Compound & Symmetry & System & Functional & Electron work function [eV] \\
\hline
AgAu$_8$ & - & (110) surface slab, slab thickness ca. 12 Å, Miller indices {100} in the underlying cubic lattice, Pt substitution at the outermost Au positions & HSEsol & 5.93 \\
VW & - & (100) surface slab, roughly 8 Å in thickness, outermost V sites occupied by Zr & PBEsol & 3.86 \\
InNi$_2$Zr$_2$(110) & Cmmm & 15.0 Å thick film & HSE06 & 3.68 \\
Ag$_2$Ba$_2$Sn & - & (010) surface slab, thickness t ≈ 13 Å (ordered-cell indices), Zn substitution at the outermost Ag sites & PBEsol & 2.66 \\
GaRu$_2$Sc$_4$Zn(11-20) & R-3m & 11.4 Å thick film & HSE06 & 3.78 \\
Nb$_8$Ta$_3$(001) & C2/m & 12.4 Å thick film & r²SCAN & 3.77 \\
BaPRu(100) & P4/nmm & 6.0 Å thick film & r²SCAN & 2.83 \\
Zr6N5O & C2/m & (010) surface, 9.7 Å film & r²SCAN & 3.54 \\
ClCuI(100) & P-1 & 12.1 Å thick film & PBEsol & 6.09 \\
Bi$_2$GeRh$_3$(100) & Cmc2$_1$ & 11.6 Å thick film & HSE06 & 4.39 \\
Nb$_2$Ti(001) & Cmcm & 4.7 Å thick film & PBEsol & 4.56 \\
BiNiO$_4$(110) & I4$_1$md & 9.5 Å thick film & PBEsol & 6.33 \\
ZrNi2Cu & I4/mmm & (100) surface, 5.7 Å film & r²SCAN & 3.96 \\
Ir$_3$La$_2$Ru(10-10) & P6$_3$/mmc & 9.4 Å thick film & PBEsol & 2.87 \\
Y4CoPd & C2/c & (001) surface, 7.6 Å film & HSE06 & 2.92 \\
NiSc & - & (110) surface slab, roughly 9 Å in thickness, outermost Ni sites occupied by Pt & r²SCAN & 3.65 \\